Calculated properties

rev-vdW-DF2 gives O2 adsorbed on Rh(111) precovered with hexafluoroacetylacetonate at 1.3 per nm² (1.57 nm² cell, hfac: hexafluoroacetylacetonate) a d_min(O–Rh), adsorbate O to surface Rh of 1.97 angstrom and an O–O bond length in the adsorbate of 1.42 angstrom.